[TPSS] cubic Hf4C3N (Pm-3m), neutral Hf self-interstitial, 32-atom cell, from the pure elements (remark: doubtful: it includes the strain energy of another functional's geometry): formation energy = 11.5 eV